First-principles data

Calculations on the reaction Si-O + NH3 → Si-NH2 + H-O of one molecule with one Si-O bond in amorphous SiO2 of low density (at one 1.63 Å bond picked for a low transition state and for a low product, with the attacked Si bonded to 4 O, and the leaving O to 2 Si at an angle of 160° to the bond) with PBE0-D3(BJ) on r²SCAN+rVV10 geometries (remark: the glass is a bond-switching model) yield a computed gap of the cell at Γ (before the molecule comes) of 8.24 eV, a computed gap of the cell at Γ (with the molecule beside it, before it reacts) of 7.57 eV, a computed gap of the cell at Γ (at the transition state) of 7.01 eV and a computed gap of the cell at Γ (in the product) of 7.43 eV.
Calculations on the Se vacancy in 2H-WSe2 (#194) (N↑ − N↓ equivalent to 0 μB at q = 0 and 1 μB at q = -1) with HISS (remark: this method missed its lab check) yield a transition level above valence band (0/-1) of 1.07 eV and a transition level below conduction band (0/-1) of 0.47 eV.
Calculations on a Sb atom occupying an Al lattice site in wurtzite AlN (q = +2) with HSE06 (partly with r²SCAN force constants) + T-matrix (remark: not checked against measurements; the defect's scattering is probably a little low; a charged defect's resonance can depend on the cell's size) yield a lowest resonant phonon-scattering frequency (sharp or broad, from the scattering phase shifts) of 4.4 THz.
With harmonic transition-state theory on RPBE//rev-vdW-DF2, we obtain for MoI4* dissociation to MoI3* + I* on NH/Mo(110) with 10.7 NH species/nm² (A = 1.12 nm²) (remark: the layer rearranges into a higher form than its reference, and a lower one may exist; the barrier may be far too high, as the path may not begin at the reactant's lowest pose; may be too fast, as any rise to the separated fragments isn't counted) a log10 of the forward rate constant in s⁻¹ (200 °C) of 10.8, a log10 of the forward rate constant in s⁻¹ (300 °C) of 11.1 and a log10 of the forward rate constant in s⁻¹ (400 °C) of 11.4.
Calculations on a C atom occupying a N lattice site neighboring a P atom occupying a Si lattice site in sinoite (Si2N2O) (charge -1, spin 1/2, about C1 symmetry, nucleus: C with 1 P at 1.71 Å and 2 Si at 1.77 Å, part of the defect, 1.71 Å from the atom with the most spin) with HSE06 (remark: this charge is never the stable one) yield an isotropic ¹³C hyperfine coupling a of 6.65 MHz, an axial ¹³C hyperfine coupling b (A∥ = a + 2b) of 1.74 MHz, a net spin on the atom (in its Voronoi cell) of 0.017 electrons, a net s spin on the atom (in its PAW sphere) of 0.001 electrons and a net p spin on the atom (in its PAW sphere) of 0.005 electrons.
Calculations on an intermediate in the gas-phase ligand-exchange reaction RhHF5 + SiH4 → RhH2F4 + SiH3F (quartet, whose only reacting bonds are the old Rh-F and the new Si-F) with ωB97M-V//ωB97X-D3(BJ) (remark: not checked against measurements; a species has a lower, rearranged form) yield an enthalpy at 298 K relative to the separated reactants of -244.0 kJ/mol.
With rev-vdW-DF2, we obtain for HCOOH* dissociation to COOH* + H* on CO/Rh(211) with 9.4 CO species/nm² (A = 1.07 nm²) (remark: not checked against measurements; the layer rearranges into a higher form than its reference, and a lower one may exist) a reaction energy (each species adsorbed separately) of 0.13 eV.
Calculations on gaseous cyclopentanone with G0W0@ωB97X-D3(BJ)//ωB97X-D3(BJ) (remark: not checked against measurements) yield a binding energy of occupied level 14 (counted from the highest, with levels of like energy grouped) of 22.4 eV, a binding energy of occupied level 15 (counted from the highest, with levels of like energy grouped) of 23.5 eV, a binding energy of occupied level 16 (counted from the highest, with levels of like energy grouped) of 26.5 eV and a binding energy of occupied level 17 (counted from the highest, with levels of like energy grouped) of 32.0 eV.
Calculations on a neutral N atom on Si's site in Br-covered Si(001)-2×1 (2.36 nm² cell) with HSE06-D3(BJ)//r²SCAN+rVV10 (remark: r2SCAN+rVV10 missed its lab check; includes a rearrangement of the surface; other bonds change too; the dopant has lost some of that site's bonds) yield a segregation energy from the ninth atomic layer to the top atomic layer (negative if favourable) of -0.68 eV.
With HSE06 on r²SCAN geometries, we obtain for an In atom (bonded to 5 O; 2.26 Å from the defect) at an O vacancy holding one H (charge +1; as H on metal; the missing O was bonded to 4 In; nearest metals In at 2.1 Å, In at 2.2 Å, In at 2.3 Å, In at 2.8 Å and In at 3.8 Å) in a-In–Ga–Zn–O with cation ratio In:Ga:Zn = 4:1:1 (remark: such values missed their lab check, which had only other elements; a learned potential made the glass) a quadrupole coupling C_Q of ¹¹⁵In of 264 MHz.
Calculations on a N atom occupying an O lattice site neighboring the Zn vacancy in wurtzite ZnO (#186) (N↑ − N↓ equivalent to 2 μB at q = -1 and 1 μB at q = -2) with DD-r²SCAN (remark: one charge is never the lowest (negative U)) yield a transition level above valence band (-1/-2) of 1.91 eV and a transition level below conduction band (-1/-2) of 1.44 eV.
Calculations on an O atom (neighbours Ga at 1.81 Å (which has 4 O), In at 2.09 Å (6 O), In at 2.14 Å (6 O)) in amorphous InGaZnO4 quenched at 270 K/ps (undefected host, quenched structure no. 6, broadening width 1 eV, energies corrected to reproduce the experimental peak in ZnO) with r²SCAN with a full core hole (remark: not checked against measurements; a learned potential made the glass) yield a peak cross-section of the O K-edge absorption (1st of 2 peaks) of 1.10 Mb and a peak cross-section of the O K-edge absorption (2nd of 2 peaks) of 0.80 Mb.